## ordered CaCd₀.₅Zn₀.₅O₂ (I4̄2m)
PET-OMat-S (machine-learned potential) results
remark: doubtful: it relaxed to a cell whose proportions differ from the given one's by over 8%; without LO-TO splitting
top zone-centre optical mode: 467 cm⁻¹

## 1T-HfSe₂ (P3̄m1), -0.5% uniaxial strain along [11-20]
r2SCAN+D3(BJ) results
remark: without LO-TO splitting
top zone-centre optical mode: 224 cm⁻¹